Calculated properties

HfO2, polar orthorhombic Pca21 structure, O sublattice 3.12% vacant with no charge compensation, (111) film at +2% biaxial strain, Hf32O62 cell; r²SCAN+rVV10; density 10.311 g/cm3; effective polar phonon frequency 293 cm^-1
bare Ir(111) surface, Mo atom (bonded to 2 O and 2 Cl, and to 2 Ir of the surface) of intact adsorbed MoO2Cl2, coverage 0.98 per nm²; r²SCAN+rVV10 (remark: partly dissociated, with a bond stretched by over 18%; at best metastable, as a reacted form is lower); shortest Mo–O bond length 1.68 angstrom; maximum bond distance r_max(Mo–O) 1.80 angstrom; shortest Mo–Cl bond length 2.42 angstrom; maximum bond distance r_max(Mo–Cl) 2.72 angstrom; shortest Mo–Ir bond length to the surface 2.45 angstrom; Mo-Ir bond length to surface (max) 3.03 angstrom
DB_In (back bonds to 2 P + 1 O) near the Al2O3/InP interface on the In-terminated (001) face of InP, 0.5 Å into the InP from interface 1, the upper cation-terminated (001) face of InP against Al2O3, total charge +1, reaction: In-H + H in a bond of the channel → bare In + H2; HSE06 + transition-state theory with a kT/h prefactor (remark: one path at one site in one model; the bonds that change differ from those named; an end point may not be fully relaxed; not checked against measurements); common logarithm of the forward rate coefficient in s⁻¹, with zero-point correction, at 125 °C -2.3; common logarithm of the forward rate coefficient in s⁻¹, with zero-point correction, at 400 °C 4.1; common logarithm of the zero-point-corrected back-reaction rate in s⁻¹ at 125 °C -1.1; common logarithm of the zero-point-corrected back-reaction rate in s⁻¹ at 400 °C 4.8
borophosphosilicate glass (Si28B6P4O75, B:P:Si = 3:2:14), reaction B-O + H2O → B-OH + H-O of one molecule with one B-O bond, at the bond with the lowest transition state found; r²SCAN+rVV10 (remark: barely checked against measurements; the glass is a bond-switching model; probably about 0.2 eV too low, to judge by coupled cluster on molecules); activation barrier ΔE‡ referenced to the molecule's most stable precursor state at the bond 0.82 eV
bare C54-TiSi2(001), Si atom (bonded to 3 C and Cl) of intact adsorbed SiMe3Cl, coverage 0.64 per nm²; r²SCAN ΔSCF on r²SCAN+rVV10 geometries (remark: its lab check passed, but had no case like this; the thin slab distorts; the surface is metastable, as it has a lower form; at best metastable, as a reacted form is lower); Si 2p3/2 core-electron binding energy (CEBE) from E_F on a scale anchored to one measured line 102.16 eV; ΔE_B(Si 2p3/2) relative to the substrate line 3.19 eV; Si 2p3/2 initial-state shift vs. the substrate line 1.74 eV; Si 2p3/2 final-state shift vs. the substrate line 1.45 eV
elementary step SiH2* + * → SiH* + H* on Mo(110); rev-vdW-DF2 (remark: not checked against measurements); reaction energy with each species adsorbed separately -0.39 eV
ligand redistribution SiH2Cl2(g) + Al(CH3)3(g) → SiH2ClCH3(g) + Al(CH3)2Cl(g); transition-state theory with Eckart tunneling on PBE0-D3(BJ)//ωB97X-D3(BJ) (remark: not checked against measurements); log10 rate constant (cm3 molecule-1 s-1, 100 °C, high-P limit) -22.7; log10 rate constant (cm3 molecule-1 s-1, 200 °C, high-P limit) -21.0; log10 rate constant (cm3 molecule-1 s-1, 300 °C, high-P limit) -19.9; log10 rate constant (cm3 molecule-1 s-1, 400 °C, high-P limit) -19.1
low-density a-InGaZnO4 model with ρ = 5.24 g·cm⁻³, O atom (neighbours Ga at 1.91 Å (which has 4 O), Zn at 2.04 Å (4 O), In at 2.19 Å (6 O), In at 2.34 Å (4 O); 2.81 Å from the defect) at an O vacancy (charge +1; the missing O was bonded to 1 In, 1 Ga and 2 Zn; nearest metals In at 1.9 Å, Zn at 2.3 Å, Zn at 2.4 Å, Ga at 2.7 Å and Zn at 3.6 Å); r²SCAN (remark: a learned potential made the glass; this form is never the stable one in HSE06); s contribution to the local spin moment in the PAW sphere 0.011 electrons; p-electron spin moment of the atom within its PAW sphere 0.044 electrons
Ru self-diffusion along the coincidence interface of Ru(0001) with β-Si3N4(0001), matched at 25:3 surface cells, rotated by 30°, Si3N4 strained by 2.6% and 2.6%; r²SCAN (remark: this method missed its lab check; an idealized interface); E_vf of Ru 1.06 eV; Ru self-interstitial atom formation energy 1.77 eV
zincblende GaSb, interstitial Cu, with the pure elements as reservoirs; rev-vdW-DF2 with HSE06 band edges (remark: an unsure finite-size correction; a lower state may be missing; not checked against measurements); formation energy (E_F = E_g/2) 1.46 eV; most stable charge state with the Fermi level at midgap 1 e
In2O3 (amorphous), O atom (bonded to 4 In; 3.00 Å from the defect) at interstitial H (charge +1; as a hydroxyl; nearest metals In at 2.4 Å, In at 2.4 Å, In at 2.8 Å, In at 2.9 Å and In at 3.3 Å); r²SCAN (remark: not checked against measurements; a learned potential made the glass; without the cell's charged background, about 0.2 eV higher per unit of positive charge; with the core hole its sign may differ); initial-state ΔBE(O 1s) vs. the O mean in the defect-free film 0.03 eV; initial-state contribution to the O 1s binding energy shift, referenced to the same atom with no defect present -0.04 eV
β-Si3N4(0001) with 6.0 NH2 and 6.0 NH per nm², surface N atom (bonded to H and Si, and to Ta of the adsorbate; donating an H bond to N; 0.1 Å above the adsorbate-free surface's top heavy atom) beside the adsorbed product of the step N-H* + Ta(NMe2)5 → N-Ta(NMe2)4* + HNMe2, coverage 0.67 per nm²; PBEsol ΔSCF on r²SCAN+rVV10 geometries (remark: its lab check passed, but had no case like this; the product may have lower forms); N 1s core ionization energy (relative to the vacuum level of the surface with no adsorbate, calibrated using one experimental peak) 401.13 eV; ΔE_B(N 1s) relative to the substrate line 0.58 eV
pre-reaction complex of the gas-phase ligand exchange WOCl4 + AlH3 → WH(O)Cl3 + AlH2Cl, singlet; ωB97X-D3(BJ); Al–Cl distance (bond formed in the reaction) 3.48 angstrom; aluminum-chlorine bond order from Mayer analysis for the bond that the reaction forms 0.00
Er-substituted m-phase ZrO2 (P21/c) with an Er cation fraction of 12.5% and a compensating O-vacancy fraction of 3.12%, stress-free, one quasi-random Zr28Er4O62 cell; DFT-LDA (remark: not checked against measurements); shortest cell edge in the pseudocubic setting 5.130 angstrom; middle pseudocubic lattice parameter 5.184 angstrom; long-axis lattice parameter of the pseudocubic cell 5.271 angstrom
hydrogen interstitial (H_i) in amorphous Ga-Zn oxide with Ga:Zn = 5:1, 174-atom sample no. 8; HISS + transition-state theory with r²SCAN prefactors (remark: a learned potential made the glass; the activation energy is too high, to judge by measurements); log10 D (cm²/s) at 100 °C, q = +1 -20.2; log10 D (cm²/s) at 200 °C, q = +1 -16.2; log10 D (cm²/s) at 300 °C, q = +1 -13.5; log10 D (cm²/s) at 400 °C, q = +1 -11.7
B2 ScRu (space group Pm-3m); GGA-PBEsol (remark: not checked against measurements); product of bulk resistivity and electron mean free path, ρ₀λ, for constant mean free path 6.14 ×10⁻¹⁶ Ω m²
Ru(0001) with a quarter monolayer of atomic oxygen adsorbed at hcp hollows in a (2×2) arrangement, surface Ru atom (bonded to O and 9 Ru, and to Cl of the adsorbate; 1.1 Å below the adsorbate-free surface's top heavy atom; one of 2 alike) beside intact adsorbed MoCl5, coverage 0.99 per nm²; r²SCAN+rVV10 (remark: at best metastable, as a reacted form is lower); d_Ru-O 2.03 angstrom; Ru-Ru bond length (min) 2.58 angstrom; longest Ru–Ru bond length 2.85 angstrom; substrate–adsorbate bond distance d(Ru–Cl) 2.44 angstrom
TaAs (space group I41md, tetragonal), suspended 0.62 nm diameter [100]-oriented nanowire, 6 atoms per repeat, as Ta3As3, 300 K, current along the wire; r²SCAN (remark: not checked against measurements); ballistic conductance G_b 5.00 G₀; ballistic conductance per unit area 1.28 ×10¹⁵ S/m²; Sharvin conductance per unit area relative to the bulk value 31.3; σ/σ_bulk (same constant τ) 31.1
dual cation-doped m-HfO2 (P21/c) with La on 6.25% and Y on 6.25% of cation sites and charge-compensating vacancies on 3.12% of O sites, stress-free, one quasi-random Hf28La2Y2O62 cell; GGA-PBEsol; ⟨ε^S⟩, static relative permittivity 19.4; lowest principal low-frequency permittivity at constant strain, electronic plus ionic 16.7; intermediate principal static dielectric constant (strain-clamped) 20.2; highest principal static relative permittivity at constant strain 21.4
RhGe4 (space group P3121, trigonal), r2SCAN structure; GGA-PBEsol; a-axis ρ₀λ figure of merit in the constant-mean-free-path approximation 38.7 ×10⁻¹⁶ Ω m²; ρλ along the c axis at constant λ 20.4 ×10⁻¹⁶ Ω m²; ρλ product (constant mean free path, from the direction-averaged conductivity) 29.8 ×10⁻¹⁶ Ω m²
the gas-phase dissociation Zr(NMe2)2⁺ → Zr(NMe2)⁺ (rearranged) + NMe2; ωB97M-V//ωB97X-D3(BJ) (remark: not checked against measurements); energy change on dissociation at 0 K 4.01 eV
Ge (space group Fd-3m), interstitial O at the intrinsic stacking fault on (111), charge 0; r²SCAN (VASP) (remark: not checked against measurements); segregation energy at the lowest-energy site in the fault (negative = bound) -0.103 eV
substrate-free HfO2 film 8 cation layers thick, cut parallel to the (100) plane of the tetragonal P42/nmc crystal, indexed on a 3.6 × 3.6 × 5.2 Å cell, with 3 HF taken up on each face per 37 Å² cell; r²SCAN+rVV10 (remark: not checked against measurements; it may have no barrier to the lower form; only metastable); ⟨d_M–OH⟩ for surface μ_2-OH 2.19 angstrom; Bader group charge averaged over surface OH species with 2-fold cation coordination -0.68 e; average bond length of surface H2O bonded to 1 metal atom 2.23 angstrom; avg. H2O Bader charge (at the surface, bound to 1 cation) 0.07 e
gaseous SiF3(NEt2)⁻, doublet, anion of: (diethylamino)trifluorosilane; ωB97X-D3(BJ) (remark: the ion is at best metastable); zero-point energy correction 4.017 eV
pair of neutral S and Ru atoms in vacuum, lowest electronic state found, head-on collision, by centre-of-mass energy; scalar-relativistic LDA (remark: not checked against measurements); classical turning point at 1 eV 1.536 angstrom; classical turning point at 3 eV 1.491 angstrom; classical turning point at 10 eV 1.382 angstrom; classical turning point at 30 eV 1.220 angstrom; classical turning point at 100 eV 0.995 angstrom; classical turning point at 300 eV 0.781 angstrom
CH2CH(C)O adsorbed on the Rh (211) facet; optB88-vdW//rev-vdW-DF2 (remark: the same calculation in rev-vdW-DF2 missed its lab check); formation energy E_f with respect to gaseous CH4, H2O and H2 3.08 eV
gaseous Ni(C8H16N3S2)2 (C8H16N3S2 has SMILES CCN(CC)C([S-])=NC(=S)N(C)C), from the crystal with space group P21/c, 2 formula units per primitive cell; r²SCAN on an unrelaxed geometry taken from a crystal; energy of the S = 1 state relative to the S = 0 state 104 kJ/mol
amorphous SiO2 with Si-bound CH3 groups at an areal density of 4.1 nm⁻², reaction Mo(CO)6 → Mo(CO)5* + CO, 1.45 nm² cell; r²SCAN+rVV10 (remark: may include the release of crowding strain; one patch of a glass that a learned potential made; the slab may have a lower form); newly formed Mo-O bond length in the product 2.46 angstrom
HCN* → CN* + H* on Al/Ni-terminated NiAl(110); optB88-vdW//rev-vdW-DF2 (remark: not checked against measurements); reaction energy with each species adsorbed separately 0.00 eV
pair of neutral Ge and Cd atoms in vacuum, lowest electronic state found, spin-unrestricted; scalar-relativistic LDA (remark: the basis may hold a barely bound electron too tightly; unlike r2SCAN's); net number of unpaired spins at a separation of 0.35 Å 2
cubic Y2O3 (space group Ia-3), vacancy of Y, charge +2, spin 3/2, on the Y site with 6 O at a mean 2.28 Å, about C2 symmetry, nucleus: Y with 6 O at 2.18 to 2.62 Å, 4.75 Å from the atom with the most spin, mean of 2 alike; HSE (remark: the state is in doubt; the ground state is unsure; the isotropic part lacks core polarization); ⁸⁹Y Fermi contact coupling a_iso 0.42 MHz; axial component b of the ⁸⁹Y hyperfine tensor (where A∥ = a + 2b) -0.08 MHz
the gas-phase reaction Si(NMe2)4 → SiH(NMe2)3 + MeN=CH2; ωB97M(2)//PBE0-D3(BJ) (remark: not checked against measurements); ΔH(298 K) of reaction 164.2 kJ mol⁻¹